First-principles data

crystal  space group  method  DOS near EF (about ±0.2 eV) [states/eV per atom]
ordered Sc0.5In0.5ZrN2  Cmmm  HISS  0.195